Calculated properties

Crystal, Space group, System, Method, net spin magnetic moment per cell [μB]
wolframite-type ScTaO4, "P2/c, #13", "neutral Ta-on-Sc antisite (Ta_{Sc}), 24-atom supercell", r2SCAN, 2